rhombohedral LaAlO3, under biaxial strain of -1.5% in the (0001) plane by PBEsol → energy relative to the unstrained cell 6.840 meV/atom, mean in-plane stress, positive in tension -6.922 GPa